Relaxed structures from a DFT study of the reaction SiH3* → SiH2* + H* (further dissociation; following SiH3(NiPr2) → SiH3* + NiPr2*; the grafted Si is bonded to no atom of the surface) on bare TiN(100)

They can include metastable forms and reference structures, such as a clean host or a free molecule. Learned potentials proposed many of the starting structures, and made any amorphous part.

A slab (C6H17N53SiTi52), relaxed in r2SCAN+rVV10 with the first 52 atoms held:
129
Lattice="10.77 0 0 0 10.77 0 0 0 25" pbc="T T F"
N 0 0 6
Ti 2.071 0.414 6
N 4.142 0.828 6
Ti 6.214 1.243 6
N 8.285 1.657 6
Ti 10.356 2.071 6
N 1.657 2.485 6
Ti 3.728 2.9 6
N 5.799 3.314 6
Ti 7.87 3.728 6
N 9.942 4.142 6
Ti 1.243 4.557 6
N 3.314 4.971 6
Ti 5.385 5.385 6
N 7.456 5.799 6
Ti 9.527 6.214 6
N 0.828 6.628 6
Ti 2.9 7.042 6
N 4.971 7.456 6
Ti 7.042 7.87 6
N 9.113 8.285 6
Ti 0.414 8.699 6
N 2.485 9.113 6
Ti 4.557 9.527 6
N 6.628 9.942 6
Ti 8.699 10.356 6
Ti 0 0 8.112
N 2.071 0.414 8.112
Ti 4.142 0.828 8.112
N 6.214 1.243 8.112
Ti 8.285 1.657 8.112
N 10.356 2.071 8.112
Ti 1.657 2.485 8.112
N 3.728 2.9 8.112
Ti 5.799 3.314 8.112
N 7.87 3.728 8.112
Ti 9.942 4.142 8.112
N 1.243 4.557 8.112
Ti 3.314 4.971 8.112
N 5.385 5.385 8.112
Ti 7.456 5.799 8.112
N 9.527 6.214 8.112
Ti 0.828 6.628 8.112
N 2.9 7.042 8.112
Ti 4.971 7.456 8.112
N 7.042 7.87 8.112
Ti 9.113 8.285 8.112
N 0.414 8.699 8.112
Ti 2.485 9.113 8.112
N 4.557 9.527 8.112
Ti 6.628 9.942 8.112
N 8.699 10.356 8.112
Ti 2.047 0.444 10.23
N 4.14 0.831 10.245
Ti 6.229 1.254 10.224
Ti 10.366 2.054 10.25
N 1.657 2.487 10.233
Ti 3.704 2.897 10.226
N 5.797 3.314 10.24
Ti 7.877 3.736 10.224
Ti 1.242 4.526 10.224
N 3.32 4.971 10.245
Ti 5.427 5.388 10.231
Ti 9.489 6.21 10.222
N 0.82 6.626 10.243
Ti 2.901 7.037 10.228
N 4.971 7.456 10.241
Ti 7.05 7.841 10.231
N 9.112 8.287 10.244
Ti 0.405 8.72 10.232
N 2.48 9.118 10.247
Ti 4.548 9.53 10.225
Ti 8.711 10.372 10.238
N 10.763 0.003 10.274
N 8.293 1.658 10.267
N 9.944 4.139 10.251
N 7.459 5.794 10.257
N 6.626 9.939 10.251
Ti 4.138 0.833 12.239
Ti 5.806 3.314 12.235
Ti 3.298 4.97 12.236
Ti 0.84 6.637 12.223
Ti 4.976 7.454 12.235
Ti 2.485 9.109 12.243
Ti 6.611 9.956 12.238
N 10.393 2.122 12.3
N 7.871 3.706 12.34
Ti 9.951 4.143 12.25
N 5.383 5.392 12.339
N 9.522 6.213 12.349
Ti 9.098 8.274 12.255
N 8.655 10.303 12.285
N 2.072 0.408 12.377
N 6.21 1.245 12.389
Ti 8.262 1.662 12.399
N 3.743 2.909 12.351
N 1.243 4.578 12.353
N 2.899 7.04 12.389
N 7.033 7.873 12.35
N 0.417 8.699 12.386
N 4.552 9.528 12.387
Ti 0.01 10.766 12.418
Ti 1.667 2.498 12.472
Ti 7.478 5.787 12.64
H 1.727 2.602 14.214
H 5.966 4.238 14.408
H 9.467 7.84 14.484
Si 9.475 0.776 14.554
N 7.49 5.641 14.572
H 10.316 5.549 14.714
H 7.805 8.259 15.03
H 4.933 6.324 15.129
C 6.468 4.796 15.215
C 8.712 7.709 15.278
H 8.627 10.591 15.353
H 10.009 1.79 15.527
C 8.43 6.233 15.535
C 9.743 5.45 15.642
H 7.731 3.086 15.666
H 9.579 4.389 15.824
C 5.376 5.645 15.865
C 7.009 3.733 16.169
H 9.164 8.18 16.153
H 4.583 5.015 16.275
H 6.181 3.11 16.515
H 10.363 5.846 16.451
H 7.95 6.195 16.521
H 5.78 6.251 16.68
H 7.482 4.17 17.05

A slab (C6H17N53SiTi52), relaxed in r2SCAN+rVV10 with the first 52 atoms held:
129
Lattice="10.77 0 0 0 10.77 0 0 0 25" pbc="T T F"
N 0 0 6
Ti 2.071 0.414 6
N 4.142 0.828 6
Ti 6.214 1.243 6
N 8.285 1.657 6
Ti 10.356 2.071 6
N 1.657 2.485 6
Ti 3.728 2.9 6
N 5.799 3.314 6
Ti 7.87 3.728 6
N 9.942 4.142 6
Ti 1.243 4.557 6
N 3.314 4.971 6
Ti 5.385 5.385 6
N 7.456 5.799 6
Ti 9.527 6.214 6
N 0.828 6.628 6
Ti 2.9 7.042 6
N 4.971 7.456 6
Ti 7.042 7.87 6
N 9.113 8.285 6
Ti 0.414 8.699 6
N 2.485 9.113 6
Ti 4.557 9.527 6
N 6.628 9.942 6
Ti 8.699 10.356 6
Ti 0 0 8.112
N 2.071 0.414 8.112
Ti 4.142 0.828 8.112
N 6.214 1.243 8.112
Ti 8.285 1.657 8.112
N 10.356 2.071 8.112
Ti 1.657 2.485 8.112
N 3.728 2.9 8.112
Ti 5.799 3.314 8.112
N 7.87 3.728 8.112
Ti 9.942 4.142 8.112
N 1.243 4.557 8.112
Ti 3.314 4.971 8.112
N 5.385 5.385 8.112
Ti 7.456 5.799 8.112
N 9.527 6.214 8.112
Ti 0.828 6.628 8.112
N 2.9 7.042 8.112
Ti 4.971 7.456 8.112
N 7.042 7.87 8.112
Ti 9.113 8.285 8.112
N 0.414 8.699 8.112
Ti 2.485 9.113 8.112
N 4.557 9.527 8.112
Ti 6.628 9.942 8.112
N 8.699 10.356 8.112
Ti 2.048 0.445 10.238
N 4.138 0.83 10.237
Ti 6.217 1.252 10.216
N 1.649 2.483 10.246
Ti 3.699 2.901 10.218
N 5.793 3.316 10.235
Ti 7.877 3.741 10.234
N 9.941 4.137 10.249
Ti 1.236 4.519 10.233
N 3.319 4.972 10.24
Ti 5.425 5.393 10.219
Ti 9.492 6.203 10.229
N 0.822 6.623 10.24
Ti 2.903 7.033 10.217
N 4.972 7.456 10.234
Ti 7.052 7.841 10.219
N 9.113 8.287 10.233
Ti 0.407 8.712 10.24
N 2.484 9.117 10.24
Ti 4.555 9.526 10.217
N 6.628 9.937 10.239
Ti 8.706 10.373 10.24
N 10.767 10.768 10.243
N 8.288 1.664 10.254
Ti 10.363 2.061 10.296
N 7.459 5.796 10.255
Ti 4.155 0.818 12.233
Ti 5.782 3.334 12.225
Ti 9.938 4.22 12.244
Ti 3.3 4.99 12.231
Ti 0.847 6.653 12.222
Ti 4.977 7.454 12.227
Ti 9.091 8.27 12.244
Ti 2.509 9.102 12.23
Ti 6.609 9.939 12.224
Ti 8.156 1.637 12.323
N 7.86 3.731 12.334
N 5.382 5.396 12.342
N 7.031 7.88 12.337
N 8.679 10.333 12.334
Ti 0.038 10.689 12.289
N 2.086 0.403 12.361
N 6.189 1.24 12.402
N 3.75 2.915 12.356
N 1.244 4.573 12.373
N 9.522 6.218 12.361
N 2.906 7.04 12.386
N 0.425 8.685 12.396
N 4.555 9.522 12.385
N 10.369 2.077 12.485
Ti 1.77 2.508 12.462
Ti 7.461 5.8 12.631
Si 9.826 1.658 14.185
H 1.91 2.501 14.206
H 10.564 0.291 14.346
H 9.456 7.987 14.444
H 5.993 4.321 14.465
N 7.486 5.753 14.585
H 10.27 5.692 14.794
H 7.75 8.413 14.848
H 4.904 6.421 15.069
H 10.53 2.508 15.192
C 8.649 7.902 15.191
C 6.465 4.928 15.252
C 8.376 6.436 15.533
C 9.707 5.703 15.733
H 7.744 3.27 15.809
C 5.345 5.786 15.844
H 9.56 4.671 16.047
H 9.038 8.431 16.063
C 7.004 3.926 16.272
H 4.555 5.16 16.265
H 10.321 6.208 16.484
H 7.868 6.455 16.506
H 6.183 3.306 16.638
H 5.719 6.436 16.639
H 7.456 4.417 17.136
